First-principles data

O vacancy near the interface of SiO2 on the (0001) and (000-1) faces of 4H-SiC, 3.1 Å into the amorphous SiO2 from interface 1, the Si face, (0001), of 4H-SiC against SiO2, total charge 0, reaction: Si-Si + NH3 → Si-NH2 + H-Si by HISS (remark: one path at one site in one model; the bonds that change differ from those named; an end point may not be fully relaxed; the products have a lower arrangement; not checked against measurements) => reverse energy barrier 2.05 eV
β-Si3N4(0001) with OH and NH coverages of 6.0 and 6.0 nm⁻², etch step (*N)2(*NH)Si(OH) + HF(g) + NH3(g) → (*N)(*NH)SiF(OH) + *NH + NH3(g) (HF breaking the Si-N back bond (to *N), with NH3 as the proton's relay), 1.50 nm² cell by r2SCAN+rVV10 (remark: this method missed its lab check on barriers; a higher saddle may lie on the way; the saddle covers only a later part of the step; the saddle covers only part of the step; the surface is metastable, as it has a lower form) => backward barrier from the surface-bound products 0.39 eV
otherwise clean (11-20)-oriented InN surface, reaction CH3* + H* → CH4(g) (recombinative desorption) at two bonded surface atoms (In-CH3 and N-H), 1.40 nm² cell by RPBE//r2SCAN+rVV10 (remark: r2SCAN+rVV10 missed its lab check on barriers; a higher saddle may lie on the way; the saddle covers only a later part of the step; the saddle covers only part of the step; the surface rearranged as it relaxed) => backward barrier from the adsorbed products 1.01 eV
α-quartz SiO2(0001) slab at a geminal hydroxyl coverage of 9.7 OH/nm², etch step (*O)SiF3 + NH3(g) → *OH + SiF3(NH2)(g) (NH3 breaking the last Si-O back bond; once the site has reacted with 1 HF), 1.44 nm² cell by HSE06-D3(BJ)//r2SCAN+rVV10 with a CCSD(T) cluster correction (remark: r2SCAN+rVV10 missed its lab check on barriers; a higher saddle may lie on the way) => backward barrier from the surface-bound products 0.65 eV
Si0.5Ge0.5(100)-(2×1), with one Cl on each dimer atom, etch step Cl(g) → Cl (on its neighbour Si), with none of the surface's bonds parted (the first reaction of Cl• near the Ge-Si back bond of (*Si)2(*SiCl)GeCl), near the site: one Si atom starts bonded to Si at 2.35, Ge at 2.38, Ge at 2.40, Ge at 2.40 Å, 1.22 nm² cell by RPBE//r2SCAN+rVV10 (remark: r2SCAN+rVV10 missed its lab check on barriers; another bond may react more easily; its electronic state is in doubt; one random arrangement of the alloy; semilocal DFT tends to lower or remove radicals' barriers; the etchant has already bound at the start; the saddle covers only part of the step; the saddle may be that of another motion) => reverse activation barrier, Ea,rev 0.21 eV